Calculated properties

GGA-PBEsol predicts that Σ3 (112)[1-10] symmetric tilt grain boundary of CsCl-structured RuAl with substitutional Al on Ru sites (1.15 solute atoms per nm²) (remark: not checked against measurements) has a segregation energy from the same sort of site in bulk RuAl (negative if bound) at the most stable site of -0.56 eV.